CdVFeO4 (space group #62) by PBE+U => enthalpy of formation -1.88 eV atom⁻¹
Pt4GeSi (space group #187) by MS2 (remark: doubtful: it includes the strain energy of another functional's geometry) => enthalpy of formation -0.30 eV atom⁻¹
PbZn2SeTe2 (space group #8) by SCAN (remark: doubtful: it includes the strain energy of another functional's geometry) => enthalpy of formation -0.40 eV atom⁻¹
MnNi2O4 (space group Fd-3m) by PBE (remark: not the ground state; doubtful: it includes the strain energy of another functional's geometry) => enthalpy of formation -1.03 eV atom⁻¹
VTaSe4 (space group #65) by PBE => enthalpy of formation -0.59 eV atom⁻¹
AuCuSnBi (space group #10) by MACE-MPA-0 (machine-learned potential) => enthalpy of formation -0.05 eV atom⁻¹
InB3N4 (space group #25) by LDA (remark: doubtful: it includes the strain energy of another functional's geometry) => enthalpy of formation -0.50 eV atom⁻¹
PbCdSe2 (space group Cm) by rev-vdW-DF2 => enthalpy of formation -0.40 eV atom⁻¹